DFT results

Task: estimate the r²SCAN+rVV10 result for the reaction AsH3(g) + CH3* → AsH2* + CH4(g) (exchange with a surface group; the molecule's H atom bonds to the surface group's C atom, and the rest of the molecule stays on the surface) at a surface Ga atom on otherwise clean GaAs(110) (a neighbouring As bears H, 1.35 nm² cell).
Answer: net Bader charge of the reacting C atom at the saddle point -0.46 e, net Bader charge of the reacting As atom at the saddle point 0.31 e and net Bader charge of the reacting H atom at the saddle point 0.18 e

Q: What does r²SCAN+rVV10 give for the reaction O-AlMeCl* + O3 → O-AlCl(CH2-OOOH)* (oxidant's insertion; following O-H* + AlMe2Cl → O-AlMeCl* + CH4; the grafted Al is bonded to one O and two OH of the surface) on hydroxylated α-Al2O3(0001) surface (15.3 bridging OH nm⁻²) (lateral cell area of 1.37 nm²)?
A: The net Bader charge of the reacting C atom at the saddle point is -0.69 e and the net Bader charge of the reacting H atom at the saddle point is 0.42 e.